crystal & symmetry & case & functional & remark & result \\
\hline
Co & Fm-3m & free-standing 1.8 nm thick (111) film, 9 atomic layers & GGA-PBEsol & - & relaxed interlayer distance between layers 1 and 2 from the top 1.937 angstrom; relaxed interlayer distance between layers 2 and 3 from the top 2.035 angstrom; relaxed interlayer distance between layers 3 and 4 from the top 1.987 angstrom \\
aluminum vacancy defect on the (101) surface (Al termination) of I4/mmm-structured Al$_4$Ca & - & unreconstructed surface, lowest-energy termination & RPBE + transition-state theory with r2SCAN vibrations & the same calculation in r2SCAN missed its lab check on pure metals' adatoms; this ideal face wouldn't be stable in equilibrium & log10 of the surface-defect hopping diffusivity in cm²/s at 300 °C, transverse to [010] -5.5; log10 of the surface mass-transport diffusivity δD (cm³/s) at 100 °C across [010], stoichiometric crystal -19.6; log10 of the surface mass-transport diffusivity δD (cm³/s) at 300 °C across [010], stoichiometric crystal -15.2; log10 of the surface mass-transport diffusivity δD (cm³/s) at 400 °C across [010], stoichiometric crystal -14.0 \\
V_O defect in the interface region of a-SiO$_2$ on a-InGaZnO$_4$ & - & 0.1 Å into the amorphous SiO2 from interface 2, total charge +1, reaction: H in the O vacancy → the vacancy + H on a nearby anion & HSE & one path at one site in one model; may include a change elsewhere in the stack; not checked against measurements & forward energy barrier 1.81 eV; reverse barrier 1.34 eV; energy of the final state relative to the initial state 0.48 eV \\
Cu2O(100) with 5.6 bridging OH per nm² (a model of copper's native oxide) & - & reaction Hf(NO3)4 → Hf(NO3)3* + NO3*, 1.43 nm² cell, gas at 10 Pa & transition-state theory on rev-vdW-DF2//r2SCAN+rVV10 & this method missed its lab check on sticking probabilities; with estimated vibrations & log10 of the surface reaction rate constant relative to the adsorbed state, k in s⁻¹, T = 250 °C 0.6 \\
amorphous In-Ga-Zn oxide (In:Ga:Zn = 1:1:4) & - & O atom (bonded to 2 In and 2 Zn; 3.18 Å from the defect) at an O vacancy holding one H (charge -1; as H on metal; the missing O was bonded to 1 In, 1 Ga and 2 Zn; nearest metals Zn at 1.6 Å, In at 1.6 Å, Zn at 2.1 Å, Zn at 2.4 Å and Ga at 2.9 Å) & LAK on r2SCAN geometries & such values missed their lab check; a learned potential made the glass; it may ionize in a larger cell; metals trap two of the electrons, and in HSE06 such forms are almost never as stable as charge +1 & oxygen-17 quadrupolar coupling C_Q 4.45 MHz \\
InGaZnO$_4$ in the amorphous phase & - & O atom (bonded to 2 In and 2 Zn; 3.66 Å from the defect) at interstitial H (charge +1; as a hydroxyl; nearest metals Zn at 2.3 Å, Zn at 2.3 Å, Zn at 2.6 Å, Zn at 2.6 Å and In at 2.8 Å) & LAK on r2SCAN geometries & such values missed their lab check; a learned potential made the glass & oxygen-17 quadrupolar coupling C_Q 2.03 MHz \\
AlHMe2 adsorbed on Si(100)-(2×1), with one OH and one H on each dimer, and every OH on the same side of the row & - & not dissociated, surface concentration 0.85E14 cm-2 & r2SCAN+rVV10 & - & adsorbate charge state from Bader charge analysis (net charge, electron gain negative) 0.06 e; change in vacuum level on adsorption 0.55 eV \\
the reaction Al(N(CH3)2)F* → AlF* + N(CH3)2* on Al-terminated RuAl(100) & - & - & optB88-vdW//rev-vdW-DF2 & this method puts whole depositions too far uphill & energy of reaction with all species adsorbed separately 0.74 eV \\
ligand-exchange equilibrium [Hf(OH)$_4$(H$_2$O)$_2$] + C$_2$H$_4$O$_3$ ⇌ [Hf(C$_2$H$_2$O$_3$)(OH)$_2$(H$_2$O)$_3$] + H$_2$O in water & - & ligand, in any protonation state: glycolate & ωB97M-V/C-PCM//B3LYP-D4 with no outer waters & not checked against measurements, and ωB97M-V/SMD's mean absolute error on binding constants is 8.1 log units & log K value for the reaction at 25 °C 5.4 \\
gas-phase ion-pair formation e⁻ + 2-C5F8 → CF3CFCCCF3⁺ + F⁻ + e⁻ & - & parent molecule: octafluoro-2-pentyne & PBE0-D3(BJ)//ωB97X-D3(BJ) & not checked against measurements & thermodynamic threshold (T = 0 K) 10.32 eV \\
O-precovered Ru(0001) (0.25 ML, hcp sites, 2×2) & - & C atom (in C6H18N3Ti; bonded to 3 H and N; one of 6 alike) of the adsorbed product of the step Ti(NMe2)4 → Ti(NMe2)3* + NMe2*, surface concentration Γ = 0.99 nm⁻² & RPBE ΔSCF on r2SCAN+rVV10 geometries & its lab check passed, but had no case like this; the product may have lower forms; the hole is probably overscreened in this small cell; a charge-transfer final state, so the main line may lie higher & BE(C 1s) relative to the Fermi edge with single-line experimental calibration 286.01 eV \\
AlF$_3$ adsorbed on α-cristobalite SiO$_2$(101) with 4.9 × 10¹⁴ single silanols per cm² & - & not dissociated, surface concentration 0.61E14 cm-2 & ωB97M-V//r2SCAN+rVV10 & the same calculation in r2SCAN+rVV10 missed its lab check; counts from the monomer, though the vapour can be largely dimers & E$_{ad}$ (negative values indicate attraction to the surface) -1.87 eV \\